DFT results

ScZr3 [Pm-3m, #221], gap: HSE06, wavelength: 248, period: 100, width: 30, height: 150 | Meep, on PBEsol | extinction ratio of the wire grid at 248 nm 20.8 dB | transmission of the wire grid at 248 nm 52 %
Mn2Al [I4/mmm, #139] | Meep, on r²SCAN | extinction ratio of the wire grid at 248 nm 25.1 dB | transmission of the wire grid at 248 nm 46 %
SrBi6V4O20 [P-1, #2] | Meep, on r²SCAN with the gap of HSE06 | extinction ratio of the wire grid at 248 nm 17.5 dB | transmission of the wire grid at 248 nm 55 %
YPd2Si [Pnma, #62] | Meep, on r²SCAN | extinction ratio of the wire grid at 248 nm 26.3 dB | transmission of the wire grid at 248 nm 44 %
Hf6RuSb2 [P-62m, #189] | Meep, on r²SCAN | extinction ratio of the wire grid at 248 nm 32.6 dB | transmission of the wire grid at 248 nm 46 %
ThSbTe [P4/nmm, #129] | Meep, on r²SCAN+rVV10 | extinction ratio of the wire grid at 248 nm 31.5 dB | transmission of the wire grid at 248 nm 47 %
O3-NaTiO2 | Meep, on r²SCAN | extinction ratio of the wire grid at 248 nm 6.2 dB | transmission of the wire grid at 248 nm 80 %
SmPdIn [P-62m, #189] | Meep, on r²SCAN | extinction ratio of the wire grid at 248 nm 22.5 dB | transmission of the wire grid at 248 nm 46 %